First-principles data

r²SCAN+rVV10 run on glassy Al2SiO5, reaction Si-O + H2O → Si-OH + H-O of one molecule with one Si-O bond, product of attack on a representative 1.61 Å Si–O bond, attacked Si initially coordinated by 4 O, leaving O by 2 Si at 144° to that bond (remark: a learned potential made the glass) finished: distance from the attacked Si to the leaving O = 2.76 Å, distance from the attacked Si to the molecule's O = 1.66 Å, distance from the molecule's O to the transferred H = 2.30 Å, distance from the leaving O to the transferred H = 0.98 Å
r²SCAN+rVV10 run on fluorosilicate glass (SiOF) with 7% F (modelled as Si36F8O68), reaction Si-O + H2 → Si-H + H-O of one molecule with one Si-O bond, at one 1.62 Å bond picked as typical, with the attacked Si bonded to 4 O, and the leaving O to 2 Si at an angle of 128° to the bond, in the product (remark: the glass is a bond-switching model) finished: distance from the attacked Si to the leaving O = 3.66 Å, distance from the attacked Si to the molecule's attacking H = 1.44 Å, distance from the molecule's attacking H to the transferred H = 2.87 Å, distance from the leaving O to the transferred H = 0.97 Å
r²SCAN+rVV10 run on BPSG oxide with atomic ratios B/Si = 3/14 and P/Si = 2/14 (simulation cell Si28B6P4O75), reaction Si-O + HF → Si-F + H-O of one molecule with one Si-O bond, product of attack on a representative 1.61 Å Si–O bond, attacked Si initially coordinated by 4 O, leaving O by 2 Si at 150° to that bond (remark: the glass is a bond-switching model) finished: distance from the attacked Si to the leaving O = 2.92 Å, distance from the attacked Si to the molecule's F = 1.58 Å, distance from the molecule's F to the transferred H = 3.21 Å, distance from the leaving O to the transferred H = 0.96 Å
r²SCAN+rVV10 run on amorphous SiO2 (OH/Si = 1/6, modeled as Si36O75H6), reaction Si-O + HF → Si-F + H-O of one molecule with one Si-O bond, at one typical 1.62 Å bond of the attacked SiO4 unit, leaving O shared by 2 Si with a bond angle of 142°, molecule adjacent prior to reaction (remark: the glass is a bond-switching model) finished: distance from the attacked Si to the leaving O = 1.60 Å, distance from the attacked Si to the molecule's F = 3.72 Å, distance from the molecule's F to the transferred H = 0.98 Å, distance from the leaving O to the transferred H = 3.01 Å
r²SCAN+rVV10 run on P-doped silica glass (PSG, atomic P/Si = 1/8, Si32P4O74 supercell), reaction Si-O + H2O → Si-OH + H-O of one molecule with one Si-O bond, product of attack on a representative 1.6 Å Si–O bond, attacked Si initially coordinated by 4 O, leaving O by 2 Si at 161° to that bond (remark: the glass is a bond-switching model) finished: distance from the attacked Si to the leaving O = 2.46 Å, distance from the attacked Si to the molecule's O = 1.67 Å, distance from the molecule's O to the transferred H = 3.22 Å, distance from the leaving O to the transferred H = 0.98 Å
r²SCAN+rVV10 run on glassy Si4O5N2, reaction Si-O + NH3 → Si-NH2 + H-O of one molecule with one Si-O bond, at one 1.67 Å bond picked for a low transition state and for a low product, with the attacked Si bonded to 3 O and 1 N, and the leaving O to 2 Si at an angle of 91° to the bond, with the molecule beside it, before it reacts (remark: a learned potential made the glass; other bonds change too; the molecule is no longer intact at the start) finished: distance from the attacked Si to the leaving O = 2.95 Å, distance from the attacked Si to the molecule's N = 1.89 Å, distance from the molecule's N to the transferred H = 1.03 Å, distance from the leaving O to the transferred H = 2.41 Å
r²SCAN+rVV10 run on amorphous SiOCN with 11% H (modelled as Si40O40N18C10H14), reaction Si-O + NH3 → Si-NH2 + H-O of one molecule with one Si-O bond, at one 1.65 Å bond picked for a low transition state and for a low product, with the attacked Si bonded to 2 O and 2 N, and the leaving O to 2 Si at an angle of 134° to the bond, with the molecule beside it, before it reacts (remark: the glass is a bond-switching model) finished: distance from the attacked Si to the leaving O = 1.65 Å, distance from the attacked Si to the molecule's N = 3.93 Å, distance from the molecule's N to the transferred H = 1.02 Å, distance from the leaving O to the transferred H = 5.49 Å
r²SCAN+rVV10 run on organosilica glass (SiCOH) with Si:CH3 = 3:2 (model composition Si27C18O45H54), reaction Si-O + HCl → Si-Cl + H-O of one molecule with one Si-O bond, at one 1.64 Å bond picked for a low product, with the attacked Si bonded to 3 O and 1 C, and the leaving O to 2 Si at an angle of 140° to the bond, at the transition state (remark: the glass is a bond-switching model) finished: distance from the attacked Si to the leaving O = 2.02 Å, distance from the attacked Si to the molecule's Cl = 2.33 Å, distance from the molecule's Cl to the transferred H = 2.03 Å, distance from the leaving O to the transferred H = 0.99 Å
r²SCAN+rVV10 run on amorphous Na2Si2O5, reaction Si-O + H2O → Si-OH + H-O of one molecule with one Si-O bond, at one 1.58 Å bond picked as typical, with the attacked Si bonded to 4 O, and the leaving O to 1 Si and 3 Na at angles of 92°, 108° and 132° to the bond, in the product (remark: a learned potential made the glass; other bonds change too; the attacked bond doesn't fully break) finished: distance from the attacked Si to the leaving O = 1.78 Å, distance from the attacked Si to the molecule's O = 1.75 Å, distance from the molecule's O to the transferred H = 3.21 Å, distance from the leaving O to the transferred H = 0.97 Å
r²SCAN+rVV10 run on glassy SiO2, reaction Si-O + CH3OH → Si-OCH3 + H-O of one molecule with one Si-O bond, at one typical 1.62 Å bond of the attacked SiO4 unit, leaving O shared by 2 Si with a bond angle of 142°, molecule adjacent prior to reaction (remark: a learned potential made the glass) finished: distance from the attacked Si to the leaving O = 1.61 Å, distance from the attacked Si to the molecule's O = 3.68 Å, distance from the molecule's O to the transferred H = 0.97 Å, distance from the leaving O to the transferred H = 3.59 Å
r²SCAN+rVV10 run on amorphous SiO_x (x = 1.75) in a supercell of composition Si40O70, reaction Si-O + H2O → Si-OH + H-O of one molecule with one Si-O bond, at the saddle point for breaking a typical 1.63 Å bond between the Si under attack (4 O neighbors) and the leaving O (2 Si neighbors, bond angle 139°) (remark: the glass is a bond-switching model; the highest of 2 saddles; a higher saddle may lie on the way) finished: distance from the attacked Si to the leaving O = 2.35 Å, distance from the attacked Si to the molecule's O = 1.68 Å, distance from the molecule's O to the transferred H = 1.64 Å, distance from the leaving O to the transferred H = 0.99 Å
r²SCAN+rVV10 run on H-free a-SiO_xC_y with 9 at.% C (cell composition Si42C10O64), reaction Si-O + H2O → Si-OH + H-O of one molecule with one Si-O bond, unreacted molecule next to one representative bond, d(Si–O) = 1.63 Å, ∠Si–O–Si = 139°, attacked Si bound to 3 O + 1 C, leaving O to 2 Si (remark: the glass is a bond-switching model; other bonds change too) finished: distance from the attacked Si to the leaving O = 1.66 Å, distance from the attacked Si to the molecule's O = 3.64 Å, distance from the molecule's O to the transferred H = 0.98 Å, distance from the leaving O to the transferred H = 1.74 Å